Simulation summary

crystal  space group  system  method  remark  resonance frequency for phonon scattering [THz]
4H-SiC  P63mc  Co on Si's site, 4H polytype, hexagonal (h) Si site, charge -2, 3 unpaired electrons  r²SCAN + T-matrix  not checked against measurements; the defect's scattering is probably a little low; a weak resonance can come from the cell's size; leaves out scattering by the defect's spin or reorientation  5.8